Simulation summary

1. MnSc3Hf3N8 (R-3m): r²SCAN states at the Fermi level per eV per atom of its element (Mn 3d) 0.088, states at the Fermi level per eV per atom of its element (Sc 3d) 0.22, states at the Fermi level per eV per atom of its element (Hf 5d) 0.21, states at the Fermi level per eV per atom of its element (N 2p) 0.035
2. La3CoIn (P1): r²SCAN states at the Fermi level per eV per atom of its element (La 5d) 0.82, states at the Fermi level per eV per atom of its element (La 4f) 0.090, states at the Fermi level per eV per atom of its element (Co 3d) 0.54, states at the Fermi level per eV per atom of its element (In 5s) 0.023, states at the Fermi level per eV per atom of its element (In 5p) 0.38
3. rhombohedral Sr3Pd8In (R3m, no. 160): r²SCAN states at the Fermi level per eV per atom of its element (Sr 4d) 0.11, states at the Fermi level per eV per atom of its element (Pd 4d) 0.45, states at the Fermi level per eV per atom of its element (In 5s) 0.044, states at the Fermi level per eV per atom of its element (In 5p) 0.10
4. monoclinic Y2RhGa2 (C2/m, no. 12): r²SCAN states at the Fermi level per eV per atom of its element (Y 4d) 0.53, states at the Fermi level per eV per atom of its element (Rh 4d) 0.29, states at the Fermi level per eV per atom of its element (Ga 4s) 0.019, states at the Fermi level per eV per atom of its element (Ga 4p) 0.38